Calculated properties

According to DFT (r2SCAN), PdAu2Ga3 [Pmc21] has an EFG tensor eigenvalue V_zz for Pd of -3.15 ×10²¹ V/m², a Pd quadrupolar asymmetry parameter η_Q of 0.45, a Pd NQCC (absolute value) of 50.2 MHz and a highest nuclear quadrupole resonance frequency of palladium of 14.5 MHz.
According to r²SCAN+rVV10, NiBi3 [Pnma] has an EFG tensor eigenvalue V_zz for Ni of -1.47 ×10²¹ V/m², a Ni quadrupolar asymmetry parameter η_Q of 0.67, a Ni NQCC (absolute value) of 5.76 MHz and a highest nuclear quadrupole resonance frequency of nickel of 3.08 MHz.